Relaxed structures from a DFT study of one H2O molecule in amorphous La2Hf2O7

They can include metastable forms, forms that only their symmetry keeps from distorting, and reference structures, such as a clean host or a free molecule. Many lattices were held, and may come from another functional. Learned potentials proposed many of the starting structures, and made any amorphous part.

A cell of the film (20 Hf, 20 La and 70 O atoms), relaxed in r2SCAN+rVV10:
110
Lattice="11.8573 -0.4144 -0.0986 -0.4156 11.5964 -0.2173 -0.1021 -0.2218 11.5082" pbc="T T T"
O 10.548 3.654 -0.1
Hf 10.355 7.224 -0.094
O 11.202 9.074 -0.024
O 5.125 4.346 0.105
O 6.87 8.719 0.277
O 4.062 1.739 0.413
O 7.782 3.586 0.574
La 0.954 4.464 0.636
O 1.821 11.266 0.561
O 10.43 1.015 0.873
La 8.508 10.735 0.855
La 1.731 8.95 0.968
O 4.265 9.593 1.012
O 3.051 5.297 1.532
La 7.307 5.663 1.473
O 5.078 6.908 1.485
Hf 4.214 3.435 1.697
O 9.469 7.319 1.721
La 0.511 0.697 2.017
La 9.35 2.675 2.104
Hf 5.839 8.776 2.05
La 4.319 0.101 2.279
O 10.361 10.388 2.345
O 2.447 2.709 2.512
O 5.444 2.157 2.597
O 11.651 3.547 2.724
O 7.814 9.269 2.796
O 8.434 0.629 2.871
O 2.643 7.913 2.949
O -0.094 8.368 3.098
O 5.645 10.538 3.07
O 5.148 4.685 3.156
O 8.679 4.902 3.197
Hf 9.774 8.732 3.225
O 1.801 10.713 3.19
Hf 3.911 6.331 3.322
La 10.961 5.644 3.888
O 5.573 7.637 3.919
Hf 1.352 3.38 4.102
O 2.36 5.154 4.143
Hf 7.27 11.074 4.082
Hf 1.473 8.934 4.313
O 0.574 1.382 4.379
O 4.222 0.561 4.674
La 5.192 2.801 4.817
O 9.681 7.431 4.753
O 9.04 10.264 4.977
Hf 2.288 0.388 5.076
La 7.702 6.031 5.308
O 2.615 2.484 5.436
O 6.946 0.988 5.464
O 3.839 6.527 5.469
O 3.181 9.298 5.467
O 0.462 4.557 5.565
O 0.771 7.413 5.571
O 0.638 10.403 5.582
O 6.475 9.705 5.741
Hf 4.912 8.23 5.991
O 10.049 2.191 6.112
O 6.731 4.148 6.111
O 9.88 5.109 6.145
Hf 2.039 5.895 6.212
La 11.077 0.119 6.304
La 5.213 -0.058 6.844
Hf 8.253 9.557 6.83
O 6.011 6.847 7.012
O 2.755 0.398 7.076
Hf 11.109 3.638 7.066
La 10.743 7.181 7.081
O 8.441 7.573 7.089
La 7.948 2.401 7.231
O 4.741 2.503 7.172
O 2.836 4.449 7.365
O 10.291 9.561 7.514
O 8.956 -0.023 7.622
Hf 2.678 2.443 7.59
O 4.504 9.307 7.7
La 2.112 9.679 7.719
O 0.524 2.466 7.784
O 2.585 7.152 7.833
La 5.099 4.902 7.875
O 0.296 5.721 8.027
O 6.478 0.822 8.522
O 7.186 9.479 8.638
O 9.873 3.482 8.656
O 0.497 8.484 9.044
O 7.006 3.926 9.13
La 7.42 7.173 9.234
O 3.316 2.066 9.434
Hf 1.48 6.651 9.429
Hf 7.964 -0.185 9.477
Hf 10.893 9.499 9.526
O 0.75 -0.138 9.642
O 9.735 7.696 9.576
O 3.16 10.777 9.597
O 5.273 6.452 9.894
O 8.512 1.707 10.033
La 10.959 1.38 10.066
O 9.369 10.761 10.052
La 4.854 9.304 10.215
Hf 8.714 3.778 10.34
O 2.373 5.057 10.331
La 5.743 2.063 10.438
Hf 2.472 0.666 10.662
O 2.853 7.628 10.771
O 8.597 5.754 10.934
O 6.738 -0.306 11.077
Hf 3.964 5.894 11.33
O 0.18 6.562 11.332
O 1.036 2.016 11.42

A cell of the film with one added H2O (2 H, 20 Hf, 20 La and 71 O atoms), relaxed in r2SCAN+rVV10:
113
Lattice="11.8573 -0.4144 -0.0986 -0.4156 11.5964 -0.2173 -0.1021 -0.2218 11.5082" pbc="T T T"
O 10.557 3.648 -0.121
Hf 10.378 7.253 -0.136
O 11.24 9.097 -0.059
O 5.085 4.327 0.067
O 6.85 8.713 0.297
O 4.059 1.726 0.426
O 7.802 3.635 0.613
La 0.948 4.473 0.6
O 1.816 11.267 0.576
La 8.53 10.69 0.838
O 10.429 0.997 0.866
La 1.738 8.952 0.964
O 4.246 9.596 1.014
O 3.036 5.287 1.531
La 7.394 5.764 1.455
O 5.07 6.898 1.493
O 9.463 7.455 1.633
Hf 4.202 3.443 1.682
La 0.505 0.703 2.018
La 9.378 2.691 2.109
Hf 5.809 8.77 2.058
La 4.304 0.101 2.292
O 10.373 10.385 2.355
O 5.457 2.157 2.574
O 2.491 2.671 2.569
O 11.678 3.542 2.7
O 8.435 0.531 2.843
O 7.792 9.233 2.819
O 2.633 7.898 2.95
H 6.706 2.578 3.08
O 8.839 5.139 3.113
O -0.086 8.371 3.097
O 5.6 10.51 3.107
O 5.117 4.671 3.152
Hf 9.778 8.74 3.237
O 1.811 10.719 3.202
Hf 3.908 6.327 3.331
O 7.457 2.907 3.751
La 11.018 5.68 3.858
O 5.552 7.629 3.924
Hf 1.331 3.373 4.105
Hf 7.28 10.991 4.06
O 2.381 5.121 4.166
H 7.554 2.095 4.315
Hf 1.484 8.941 4.317
O 0.553 1.379 4.382
O 4.205 0.621 4.679
O 9.72 7.434 4.763
La 5.029 2.91 4.893
O 9.054 10.231 4.971
Hf 2.271 0.394 5.086
La 7.741 5.952 5.297
O 6.994 0.944 5.451
O 2.558 2.482 5.482
O 3.846 6.507 5.481
O 3.194 9.3 5.463
O 0.447 4.558 5.563
O 0.799 7.419 5.578
O 0.637 10.401 5.583
O 6.484 9.678 5.745
Hf 4.921 8.212 6
O 10.03 2.194 6.113
O 6.642 4.185 6.224
O 9.849 5.092 6.155
Hf 2.039 5.881 6.224
La 11.057 0.121 6.303
La 5.228 -0.063 6.799
Hf 8.259 9.541 6.829
O 6.009 6.856 7.046
O 2.752 0.391 7.085
Hf 11.091 3.635 7.066
La 10.749 7.181 7.063
O 8.443 7.557 7.066
La 7.923 2.417 7.244
O 4.718 2.471 7.194
O 2.834 4.426 7.363
O 10.299 9.558 7.494
O 8.956 -0.03 7.615
Hf 2.65 2.426 7.623
O 4.508 9.321 7.698
La 2.13 9.681 7.719
O 0.502 2.464 7.803
O 2.619 7.131 7.84
La 5.07 4.933 7.933
O 0.307 5.72 8.014
O 6.481 0.812 8.501
O 7.201 9.467 8.641
O 9.849 3.485 8.652
O 0.504 8.482 9.02
O 6.984 3.91 9.164
La 7.432 7.163 9.205
Hf 1.49 6.654 9.421
Hf 7.963 -0.188 9.47
O 3.306 2.065 9.461
O 9.738 7.721 9.55
Hf 10.908 9.515 9.499
O 0.761 -0.124 9.626
O 3.155 10.767 9.617
O 5.286 6.476 9.923
O 8.499 1.703 10.045
O 9.378 10.763 10.03
La 10.952 1.381 10.069
La 4.865 9.296 10.217
O 2.384 5.057 10.313
La 5.706 2.047 10.409
Hf 8.7 3.77 10.353
Hf 2.466 0.652 10.676
O 2.853 7.625 10.769
O 8.627 5.762 10.91
O 6.732 -0.324 11.059
Hf 3.966 5.894 11.338
O 0.195 6.567 11.323
O 1.035 2.014 11.433

A cell of the film (20 Hf, 20 La and 70 O atoms), relaxed in r2SCAN+rVV10:
110
Lattice="11.8788 0.213 0.0345 0.2146 11.7602 0.1071 0.031 0.102 11.602" pbc="T T T"
O 11.306 2.67 0.224
O 1.022 7.269 0.22
O 4.151 0.863 0.25
O 8.334 1.928 0.339
O 9.134 4.999 0.321
O 6.947 7.992 0.268
O 1.443 4.615 0.887
O 4.591 9.796 0.915
O 5.199 3.879 1
O 1.229 0.69 1.247
Hf 9.607 3.198 1.257
Hf 3.458 4.991 1.316
O 10.204 10.865 1.393
La 7.057 5.654 1.493
O 4.735 6.861 1.532
Hf 3.023 11.133 1.523
Hf 0.88 2.735 1.647
Hf 8.317 0.22 1.716
Hf 4.729 1.983 1.809
La 11.597 6.517 1.802
O 9.63 7.95 1.829
O 2.93 2.961 2.047
Hf 5.817 8.547 2.027
O 7.362 10.035 2.224
O 11.123 4.163 2.368
O 6.609 1.347 2.474
O 9.726 1.563 2.54
O 8.233 3.852 2.619
O 1.919 9.92 2.627
O 3.874 0.409 2.866
O 3.117 5.692 3.221
O 7.238 7.522 3.209
Hf 8.861 8.988 3.365
La 11.655 11.567 3.446
O 0.589 2.054 3.543
O 4.816 9.218 3.604
O 0.6 7.052 3.705
O 4.897 2.854 3.862
Hf 6.967 2.969 3.934
O 6.26 4.95 3.893
O 8.738 11.146 3.92
O 10.801 9.405 3.992
La 2.648 8.259 4.17
La 5.976 11.13 4.288
Hf 4.299 4.856 4.509
La 2.621 1.699 4.636
La 10.556 3.4 4.55
O 10.357 1.117 5.24
O 7.036 1.394 5.2
Hf 11.24 7.83 5.202
O 8.979 8.029 5.228
O 8.237 3.828 5.383
O 10.763 5.752 5.365
La 7.274 6.329 5.549
O 1.637 11.421 5.452
O 4.794 6.391 5.627
O 4.184 0.266 5.724
O 3.087 3.826 5.686
Hf 8.839 11.872 5.885
O 0.971 8.346 6.092
O 3.669 9.112 6.216
O 7.317 10.606 6.352
Hf 3.082 10.82 6.844
O 10.138 10.64 6.888
O 1.583 1.896 6.978
La 11.671 0.538 7.135
O 10.515 3.425 7.149
La 5.691 1.197 7.348
Hf 8.347 3.368 7.385
Hf 10.872 5.505 7.363
O 10.838 7.594 7.397
O 8.286 1.324 7.606
Hf 2.458 3.632 7.593
O 0.934 4.992 7.611
La 8.71 8.986 7.62
O 6.411 3.604 7.665
La 4.114 7.357 7.675
O 8.781 5.407 7.769
O 6.606 7.385 7.772
O 1.441 10.371 8.003
Hf 0.48 8.639 8.161
O 3.995 2.483 8.362
O 3.632 5.176 8.389
O 4.231 11.324 8.501
O 1.96 7.693 9.026
O 0.653 0.717 9.465
La 11.305 2.833 9.517
O 8.704 3.303 9.529
O 10.895 5.29 9.542
O 7.428 9.579 9.536
O 6.226 1.19 9.641
O 1.756 3.267 9.643
La 5.175 4.058 9.686
O 11.128 9.451 9.698
O 10.021 0.647 9.761
La 2.787 1.069 9.829
O 8.812 7.41 9.816
Hf 6.689 7.647 9.829
O 4.838 8.411 9.783
Hf 8.902 5.412 9.933
Hf 8.202 1.287 10.072
La 1.423 5.573 10.092
O 6.835 5.644 10.364
La 5.725 10.815 10.545
O 3.575 5.73 11.047
La 11.929 11.229 11.113
O 2.425 10.621 11.23
La 3.089 8.286 11.343
La 9.105 9.241 11.422
O 7.937 11.423 11.494

A cell of the film with one added H2O (2 H, 20 Hf, 20 La and 71 O atoms), relaxed in r2SCAN+rVV10:
113
Lattice="11.8788 0.213 0.0345 0.2146 11.7602 0.1071 0.031 0.102 11.602" pbc="T T T"
O 11.267 2.634 0.21
O 0.997 7.281 0.234
O 4.255 0.822 0.252
O 8.316 1.924 0.339
O 9.193 5.022 0.332
O 6.928 8.032 0.279
O 1.435 0.808 0.878
O 1.437 4.638 0.898
O 4.578 9.796 0.91
O 5.197 3.89 0.98
Hf 9.597 3.19 1.265
Hf 3.454 4.992 1.372
O 10.208 10.892 1.374
La 7.08 5.695 1.504
Hf 3.048 11.143 1.501
Hf 0.9 2.706 1.564
O 4.727 6.874 1.556
Hf 8.29 0.219 1.714
Hf 4.745 1.992 1.808
La 11.53 6.506 1.758
O 9.559 7.925 1.796
O 2.935 2.973 2.035
Hf 5.793 8.564 2.042
O 7.334 10.062 2.268
O 11.136 4.131 2.357
O 6.608 1.324 2.478
O 9.642 1.585 2.578
O 8.21 3.89 2.587
O 1.85 10.008 2.608
O 3.834 0.438 2.863
O 7.215 7.541 3.226
O 0.561 1.807 3.343
O 3.172 5.661 3.296
Hf 8.833 8.977 3.364
La 11.546 11.533 3.478
O 4.741 9.245 3.588
O 4.935 2.873 3.79
O 0.588 6.819 3.769
Hf 6.997 2.959 3.918
O 6.305 4.949 3.942
O 10.832 9.271 3.89
O 8.828 11.118 3.923
H 1.038 5.158 4.236
La 2.593 8.327 4.163
La 5.93 11.152 4.312
La 10.617 3.373 4.542
La 2.559 1.773 4.625
Hf 4.385 4.835 4.585
O 1.081 4.288 4.731
O 7.002 1.373 5.185
Hf 11.194 7.783 5.199
O 8.961 8.078 5.241
O 10.346 1.127 5.25
O 8.255 3.777 5.392
O 10.548 5.777 5.395
O 1.637 11.452 5.48
La 7.349 6.307 5.598
O 4.15 0.316 5.718
H 1.08 4.597 5.677
O 4.873 6.384 5.685
O 3.55 3.635 5.927
Hf 8.814 11.886 5.893
O 0.94 8.349 6.043
O 3.652 9.129 6.204
O 7.318 10.588 6.324
O 1.519 2.005 6.899
O 10.143 10.645 6.857
Hf 3.084 10.845 6.852
La 11.676 0.536 7.125
O 10.506 3.429 7.172
La 5.613 1.32 7.343
Hf 8.347 3.365 7.398
O 0.962 4.986 7.389
Hf 10.846 5.498 7.37
O 10.835 7.59 7.386
O 8.27 1.331 7.591
La 8.717 9.01 7.622
Hf 2.507 3.614 7.652
O 6.416 3.638 7.723
La 4.137 7.369 7.669
O 8.768 5.409 7.794
O 6.637 7.39 7.793
O 1.438 10.358 7.982
Hf 0.48 8.634 8.133
O 3.586 5.218 8.465
O 4.195 11.382 8.512
O 3.981 2.509 8.562
O 1.952 7.685 9.005
O 0.646 0.699 9.411
La 11.276 2.808 9.508
O 8.718 3.3 9.548
O 10.929 5.295 9.509
O 7.443 9.582 9.538
O 6.251 1.146 9.595
O 1.677 3.296 9.635
O 11.128 9.446 9.665
O 10.005 0.608 9.758
La 5.177 4.123 9.771
O 8.836 7.413 9.837
Hf 6.709 7.662 9.84
O 4.846 8.402 9.774
La 2.747 1.083 9.957
Hf 8.924 5.418 9.953
Hf 8.196 1.275 10.075
La 1.441 5.592 10.098
O 6.873 5.666 10.415
La 5.708 10.824 10.512
O 3.573 5.731 11.093
La 11.949 11.204 11.081
O 2.449 10.56 11.197
La 3.104 8.271 11.346
La 9.106 9.268 11.413
O 7.917 11.418 11.503
